DFT results

The (110) surface plane of Au2GaSb in No. 122 (9.6 Å thick) was studied in GGA-PBEsol (remark: doubtful: the cell's symmetry or starting geometry may have kept it from a lower structure), where its vacuum work function equals 4.66 eV.

Within v2-sregTM, the (110) surface plane of Cr3CN in No. 63 (7.9 Å thick) is found to have a vacuum work function of 4.23 eV.

Within r2SCAN meta-GGA, the (10-10) surface plane of Ca2Pd6Ge3 in No. 189 (18.9 Å thick) is found to have a vacuum work function of 3.65 eV.

Within DFT-LDA, the (10-10) surface plane of NbNi3 in No. 194 (8.8 Å thick) is found to have a vacuum work function of 4.43 eV.

Within WC, a (100) film of Pd2Au2Bi (about 14 Å thick (on the ordered crystal's own axes), with Pt for the outermost Au) (remark: doubtful: the cells may differ in a second way, such as a distortion that only some of them made, so their differences needn't come from the stated change) is found to have a vacuum work function of 4.48 eV.

Within MS-PBEl, Al_Ge (4-fold site) in a sheet of Ge2Te3 (doped with 25% aluminum) is found to have a vacuum work function of 4.91 eV.

Within PBEsol+SOC, the (001) surface plane of HfPo in No. 225 (5.9 Å thick) is found to have a vacuum work function of 3.47 eV.

The (100) surface plane of ZrWSi in No. 62 (10.4 Å thick) was studied in DFT-LDA, where its vacuum work function equals 3.48 eV.

Within r2SCAN meta-GGA, the (110) surface of BiO2 in C2/c (5.9 Å film) is found to have a vacuum work function of 5.57 eV.

Within r2SCAN+rVV10, a sheet of Ti2ZrMoSe8 in C2/m (1 layer) is found to have a vacuum work function of 5.60 eV.

A (111) film of MoO2 (approximately 8 Å thick) was studied in DFT-LDA (remark: doubtful), where its vacuum work function equals 4.87 eV.

Within HSE06 hybrid DFT, a (010) film of Ru2Si (about 8 Å thick, with Pd for the outermost Ru) is found to have a vacuum work function of 4.63 eV.